- lanthanum titanium trioxide in P3m1: DFT-LDA electronic density of states near the Fermi level (within about 0.2 eV) 0.639 states/eV per atom, spin polarisation near the Fermi level 63.66 %, maximum atom-resolved spin moment 0.504 Bohr magnetons; vs experimental value: LaTiO3 (Pnma): ordered moment 0.45 μB (for Ti, 10 K, G-type antiferromagnet, powder neutron diffraction)